1. CdC₄N₂H₄Cl₂ (space group C2/m, monoclinic), C vacancy (V(C)): r2SCAN+rVV10 with HSE06 band edges ε(2+/+) − Ev 0.22 eV, Ec − ε(2+/+) 3.63 eV, ε(+/0) − Ev 1.59 eV, Ec − ε(+/0) 2.26 eV, ε(0/−) − Ev 3.30 eV, Ec − ε(0/−) 0.55 eV
2. Mg₂Ti₃O₈ (space group P6₃mc, hexagonal), Ti vacancy (V(Ti)): r2SCAN with HSE06 band edges ε(0/−) − Ev 1.82 eV, Ec − ε(0/−) 2.57 eV, ε(3−/4−) − Ev 2.12 eV, Ec − ε(3−/4−) 2.27 eV